Simulation summary

[LAK on r2SCAN geometries] amorphous oxide of In and Ga in the atomic ratio 1:5, Ga atom (with a share of the trapped electrons; neighbours O at 1.96, 1.97, 2.00 and 2.05 Å; nearest metal Ga at 2.50 Å; 1.79 Å from the defect) at an O vacancy (charge 0; the missing O was bonded to 3 Ga; nearest metals Ga at 1.4 Å, Ga at 1.8 Å, Ga at 2.2 Å, Ga at 3.4 Å and Ga at 3.4 Å) (remark: such values missed their lab check; a learned potential made the glass; the sign means little, as η is near 1): quadrupole coupling C_Q of ⁷¹Ga = 12.0 MHz, field-gradient asymmetry η = 0.90
[LAK on r2SCAN geometries] amorphous Ga-Zn oxide (Ga:Zn = 5:1), Ga atom (bonded to 5 O; 2.73 Å from the defect) at interstitial H (charge -1; as a hydroxyl; nearest metals Ga at 2.4 Å, Ga at 2.6 Å, Ga at 2.7 Å, Zn at 3.0 Å and Ga at 3.2 Å) (remark: such values missed their lab check; a learned potential made the glass; metals trap two of the electrons): quadrupole coupling C_Q of ⁷¹Ga = 10.2 MHz
[r2SCAN] a-InGaZnO (In:Ga:Zn = 3:2:1), Ga atom (neighbours O at 1.84, 1.84 and 1.85 Å; H at 1.63 Å; nearest metal In at 3.04 Å; 1.63 Å from the defect) at an O vacancy holding one H (charge +1; as H on metal; the missing O was bonded to 1 In, 2 Ga and 1 Zn; nearest metals Ga at 1.9 Å, In at 2.4 Å, Zn at 2.5 Å, Ga at 2.6 Å and Ga at 3.5 Å) (remark: such values missed their lab check; a learned potential made the glass): quadrupole coupling C_Q of ⁷¹Ga = -11.2 MHz, field-gradient asymmetry η = 0.49
[r2SCAN] amorphous Ga2O3 (a-Ga2O3), Ga atom (bonded to 5 O; 3.28 Å from the defect) at an O vacancy holding two H (charge 0; as two H on metals; the missing O was bonded to 3 Ga; nearest metals Ga at 1.9 Å, Ga at 2.2 Å, Ga at 2.6 Å, Ga at 2.7 Å and Ga at 2.9 Å) (remark: such values missed their lab check; a learned potential made the glass; the sign means little, as η is near 1): quadrupole coupling C_Q of ⁷¹Ga = -11.9 MHz, field-gradient asymmetry η = 0.93
[r2SCAN] amorphous Ga-Zn oxide (Ga:Zn = 2:1), Ga atom (bonded to 5 O; to 4 O without the defect; 2.53 Å from the defect) at an O vacancy with one H 4.1 Å away (charge -1; as H on metal; the missing O was bonded to 2 Ga and 1 Zn; the metals nearest to the vacant site are Zn at 1.3 Å, Ga at 1.4 Å, Ga at 2.5 Å, Ga at 3.3 Å and Ga at 3.7 Å) (remark: such values missed their lab check; a learned potential made the glass; metals trap two of the electrons; includes a lasting rearrangement of the glass): quadrupole coupling C_Q of ⁷¹Ga = 6.9 MHz, field-gradient asymmetry η = 0.87
[LAK on r2SCAN geometries] amorphous In-Ga oxide (In:Ga = 1:2), Ga atom (bonded to 4 O at 1.81 to 1.91 Å) (the lower in coupling of 2 such), defect-free, quenched sample 4 (remark: such values missed their lab check; a learned potential made the glass): quadrupole coupling C_Q of ⁷¹Ga = -18.0 MHz
[HSE06 on r2SCAN geometries] a-InGaZnO (In:Ga:Zn = 1:4:1), Ga atom (bonded to 5 O; 3.89 Å from the defect) at an O vacancy holding one H (charge +1; as H on metal; the missing O was bonded to 2 Ga and 1 Zn; nearest metals Zn at 1.6 Å, Ga at 1.7 Å, Ga at 3.1 Å, Ga at 3.1 Å and Ga at 3.3 Å) (remark: such values missed their lab check; a learned potential made the glass): quadrupole coupling C_Q of ⁷¹Ga = -14.0 MHz
[r2SCAN] a-InGaZnO (In:Ga:Zn = 2:3:1), Ga atom (bonded to 4 O; 3.09 Å from the defect) at an O vacancy with one H 2.6 Å away (charge -1; as H on metal; the missing O was bonded to 3 In; the metals nearest to the vacant site are In at 1.5 Å, In at 2.0 Å, In at 2.3 Å, Ga at 3.1 Å and Zn at 3.2 Å) (remark: such values missed their lab check; a learned potential made the glass; metals trap two of the electrons, and in HSE06 such forms are almost never as stable as charge +1): quadrupole coupling C_Q of ⁷¹Ga = -14.4 MHz, field-gradient asymmetry η = 0.72
[LAK on r2SCAN geometries] a-InGaZnO (In:Ga:Zn = 1:1:2), Ga atom (bonded to 4 O at 1.80 to 1.89 Å) (the 2nd highest in coupling of 3 such), defect-free, quenched sample 8 (remark: such values missed their lab check; a learned potential made the glass): quadrupole coupling C_Q of ⁷¹Ga = -9.0 MHz
[LAK on r2SCAN geometries] amorphous oxide of In and Ga in the atomic ratio 2:1, Ga atom (with a share of the trapped electrons; neighbours O at 1.88, 1.91 and 1.92 Å; nearest metal In at 2.65 Å; 3.42 Å from the defect) at interstitial H (charge -1; as a hydroxyl; nearest metals In at 2.4 Å, Ga at 2.4 Å, In at 2.6 Å, In at 2.6 Å and In at 3.1 Å) (remark: such values missed their lab check; a learned potential made the glass; metals trap two of the electrons, and in HSE06 such forms are almost never as stable as charge +1; includes a lasting rearrangement of the glass): quadrupole coupling C_Q of ⁷¹Ga = -19.4 MHz, field-gradient asymmetry η = 0.13
[r2SCAN] amorphous In-Ga-Zn oxide (In:Ga:Zn = 1:2:1), Ga atom (with a share of the trapped electrons; neighbours O at 1.84, 1.91 and 2.02 Å; nearest metal Ga at 2.43 Å; 2.09 Å from the defect) at an O vacancy holding one H (charge -1; as H on metal; the missing O was bonded to 2 Ga and 1 Zn; nearest metals Ga at 1.4 Å, Ga at 2.1 Å, Zn at 2.6 Å, Ga at 2.9 Å and Ga at 3.1 Å) (remark: such values missed their lab check; a learned potential made the glass; it may ionize in a larger cell; metals trap two of the electrons, and in HSE06 such forms are almost never as stable as charge +1; the sign means little, as η is near 1): quadrupole coupling C_Q of ⁷¹Ga = -25.9 MHz, field-gradient asymmetry η = 0.90
[LAK on r2SCAN geometries] amorphous Ga-Zn oxide (Ga:Zn = 1:5), Ga atom (with a share of the trapped electrons; neighbours O at 1.91, 1.93 and 1.94 Å; nearest metal Zn at 2.54 Å; 1.44 Å from the defect) at an O vacancy with one H 2.1 Å away (charge -1; as H on metal; the missing O was bonded to 1 Ga and 2 Zn; the metals nearest to the vacant site are Ga at 1.4 Å, Zn at 1.7 Å, Zn at 1.7 Å, Zn at 2.9 Å and Ga at 3.2 Å) (remark: such values missed their lab check; a learned potential made the glass; metals trap two of the electrons, and in HSE06 such forms are almost never as stable as charge +1): quadrupole coupling C_Q of ⁷¹Ga = -22.5 MHz, field-gradient asymmetry η = 0.32
[LAK on r2SCAN geometries] amorphous oxide of Ga and Zn in the atomic ratio 1:1, Ga atom (bonded to 6 O; to 5 O without the defect; 3.26 Å from the defect) at an O vacancy (charge +2; the missing O was bonded to 2 Ga and 1 Zn; nearest metals Zn at 1.6 Å, Ga at 2.2 Å, Ga at 2.6 Å, Zn at 3.2 Å and Ga at 3.3 Å) (remark: such values missed their lab check; a learned potential made the glass; includes a lasting rearrangement of the glass): quadrupole coupling C_Q of ⁷¹Ga = 21.1 MHz
[r2SCAN] amorphous In-Ga oxide (In:Ga = 1:1), Ga atom (bonded to 6 O; 2.78 Å from the defect) at interstitial H (charge -1; as a hydroxyl; nearest metals Ga at 2.4 Å, In at 2.5 Å, In at 2.6 Å, Ga at 2.6 Å and Ga at 2.8 Å) (remark: such values missed their lab check; a learned potential made the glass; it may ionize in a larger cell; metals trap two of the electrons, and in HSE06 such forms are almost never as stable as charge +1; includes a lasting rearrangement of the glass): quadrupole coupling C_Q of ⁷¹Ga = -16.5 MHz, field-gradient asymmetry η = 0.09
[r2SCAN] amorphous oxide of Ga and Zn in the atomic ratio 1:2, Ga atom (bonded to 4 O; 3.73 Å from the defect) at an O vacancy holding one H (charge +1; as H on metal; the missing O was bonded to 1 Ga and 3 Zn; nearest metals Zn at 1.8 Å, Zn at 1.9 Å, Zn at 2.8 Å, Ga at 3.0 Å and Zn at 3.2 Å) (remark: such values missed their lab check; a learned potential made the glass; includes a lasting rearrangement of the glass): quadrupole coupling C_Q of ⁷¹Ga = -11.8 MHz, field-gradient asymmetry η = 0.83
[r2SCAN with semicore states] a-InGaZnO (In:Ga:Zn = 2:1:3), Ga atom (bonded to 4 O at 1.82 to 1.90 Å), defect-free, quenched sample 4 (remark: such values missed their lab check; a learned potential made the glass; the sign means little, as η is near 1): quadrupole coupling C_Q of ⁷¹Ga = -15.2 MHz